Computed values

At the DFT-r2SCAN level, TaMnIrAl in F4̄3m, No. 216 shows a lowest zone-center optical phonon frequency (negative if imaginary) of 174.2 1/cm.

According to DFT-PBEsol, tI16-B₂CO has a volume per atom of 6.4 Å3/atom.

At the CAM-B3LYP level, KNa₂TlBrCl₃ in Pm, No. 6 shows a volume per atom of 28.7 Å3/atom.

At the DFT-PBEsol level, B₄P₃Sb in P3m1, No. 156 shows a volume per atom of 13.0 Å3/atom.

At the LAK level, CoPt₂Ni in P2/m, No. 10 shows a mean density of states in a window of roughly ±0.2 eV centred on E_F of 0.408 states/eV per atom, a mean magnitude of the group velocity on the Fermi surface of 5.957 10⁵ m/s, a spin polarization around the Fermi energy of -26.76 % and a largest atomic spin magnetic moment of 2.151 Bohr magnetons.

According to DFT-HSE06, Lu₅ScWO₁₂ in P1, No. 1 has a theoretical band gap E_g of 4.45 eV.

According to DFT-HSE06, CaHgIn₂F₁₀ in P1̄, No. 2 has a theoretical min. direct gap of 4.611 eV.

According to DFT-PBEsol, CaTl₂I₄ in C2/m, No. 12 has a lowest zone-center optical phonon frequency (negative if imaginary) of 23.26 1/cm, a mean clamped-ion dielectric constant of 5.039 and a direction-averaged n(0) of 2.245.

At the DFT-PBEsol level, ordered Cs₀.₂₅Rb₀.₇₅Br₂ in Cm, No. 8 shows a lowest zone-center optical phonon frequency (negative if imaginary) of 17.54 1/cm, a mean clamped-ion dielectric constant of 3.971 and a direction-averaged n(0) of 1.993.

At the DFT-PBEsol level, AgPdCuSn in I-4m2 shows a directionally averaged resistivity–mean free path product of 9.007 10⁻¹⁶ Ω m², a (ρλ)_ab of 9.158 10⁻¹⁶ Ω m², a c-axis resistivity–mean free path product of 8.718 10⁻¹⁶ Ω m², a Poisson's ratio (Voigt–Reuss–Hill average) of 0.391, an isotropic aggregate V_P of 4.162 km/s and a speed of sound (shear waves, polycrystal) of 1.762 km/s.

According to MACE-MPA-0 (machine-learned potential), TiFe₄Au in F4̄3m, No. 216 has a G_Hill of 73.14 GPa, a Hill-averaged Young's modulus of 188.6 GPa, an elastic stiffness constant C11 of 237.1 GPa, an elastic stiffness constant C12 of 105.2 GPa, an elastic stiffness constant C44 of 78.37 GPa and a Γ-point frequency of the computational cell's topmost phonon branch of 229.4 1/cm.

At the DFT-PBEsol level, LiZrIrGe in F4̄3m, No. 216 shows a formation energy per atom of -0.78 eV per atom.